| Compound | System | Method | Remark | Defect-induced C 1s core-level binding-energy shift without final-state effects, for an individual atom 0.0 Å from the defect centre [eV] | Defect-induced ΔE<sub>B</sub>(Si 2p) (initial state, averaged over 3 atoms 1.8 Å from the defect center) [eV] | Defect-induced ΔE<sub>B</sub>(C 1s) (initial state, averaged over 3 atoms 2.9 Å from the defect center) [eV] | Defect-induced Si 2p core-level binding-energy shift without final-state effects, for an individual atom 2.9 Å from the defect centre [eV] | Defect-induced ΔE<sub>B</sub>(C 1s) (initial state, averaged over 6 atoms 3.1 Å from the defect center) [eV] | Defect-induced ΔE<sub>B</sub>(O 1s) (initial state, averaged over 2 atoms 3.2 Å from the defect center) [eV] |
|---|---|---|---|---|---|---|---|---|---|
| SiO2 on the polar faces of 4H-SiC (model 2) | C dangling bond (backed by three Si) (charge 0; spin moment 1 μB; 0.9 Å into the 4H-SiC from the interface at the C face (000-1) of 4H-SiC; nearest its centre are C at 0.0 Å, Si at 1.8 Å and Si at 1.8 Å) in a stack | PBEsol on HSE06 geometries | atoms' shifts narrowly missed their lab check; one small model of the interface | 0.49 | -0.04 | 0.05 | 0.03 | 0.00 | -0.03 |